First-principles data

| Formula | Case | Functional | Remark | H_rel (298 K, separated reactants as zero) [kJ/mol] |
|---|---|---|---|---|
| pre-reactive complex in the gas-phase reaction of TiBr4 with HN(CH3)2 forming Ti(N(CH3)2)Br3 and HBr | singlet | PBE0-D3(BJ)//ωB97X-D3(BJ) | not checked against measurements | -76.3 |
| reactant complex of the gas-phase abstraction Nb((CH3)3CN)(N(CH3)2)3 + H → Nb(CH3C(CH2)(CH3)N)(N(CH3)2)3 + H2 | doublet | r2SCAN-D4//ωB97X-D3(BJ) | not checked against measurements | -55.9 |
| the reactant complex of the gas-phase ligand exchange WOF4 + AlCl3 → WOClF3 + AlCl2F | singlet | PW6B95-D3(BJ)//ωB97X-D3(BJ) | not checked against measurements | -75.2 |
| reactant complex of the gas-phase abstraction Ir(acac)(CO)2 + CH3 → Ir(CH3C(O)CHC(CH2)O)(CO)2 + CH4 | doublet; acac: acetylacetonate | PBE0-D3(BJ)//ωB97X-D3(BJ) | not checked against measurements | -4.5 |